First-principles data

Nb2SnB (P63/mmc) by PET-OMAD, quasi-harmonic to first order (on a structure that the potential relaxed and DFT didn't) -> mean linear thermal expansivity at room temperature calculated with a machine-learned force field (MLFF) 7.0 ppm/°C, mean α_L (ML potential, 300–1000 K) 7.7 ppm/°C, mean Grüneisen constant at room temperature using a machine-learned force field 1.39, linear thermal expansion coefficient along the a axis at room temperature from a machine-learning potential 7.3 ppm/°C, linear thermal expansion coefficient along the b axis at room temperature from a machine-learned potential 7.3 ppm/°C, axial thermal expansivity (1/c)(dc/dT) at room temperature from an ML potential 6.4 ppm/°C
tetragonal La1 Si2 Tc2 (I4/mmm, No. 139) by a learned potential, quasi-harmonic to first order, on a structure that the potential relaxed and DFT didn't -> mean linear thermal expansivity at room temperature calculated with a machine-learned force field (MLFF) 6.2 ppm/°C, mean α_L (ML potential, 300–1000 K) 6.6 ppm/°C, mean Grüneisen constant at room temperature using a machine-learned force field 1.21, constant-volume temperature derivative of pressure at room temperature from a machine-learned force field 2.49 MPa/K, linear thermal expansion coefficient along the a axis at room temperature from a machine-learning potential 1.3 ppm/°C, linear thermal expansion coefficient along the b axis at room temperature from a machine-learned potential 1.3 ppm/°C